First-principles data

[r2SCAN] InGaZnO4 (amorphous, quench rate = 270 K/ps), Zn atom (bonded to 4 O; 3.73 Å from the defect) at an O vacancy holding two H (charge 0; as two H on metals; the missing O was bonded to 2 Ga and 1 Zn; nearest metals Zn at 1.8 Å, Ga at 2.0 Å, Ga at 2.2 Å, In at 3.6 Å and Zn at 3.7 Å) (remark: such values missed their lab check; a learned potential made the glass; includes a lasting rearrangement of the glass): C_Q (e²qQ/h) of ⁶⁷Zn = 28.3 MHz, quadrupole asymmetry parameter η = 0.87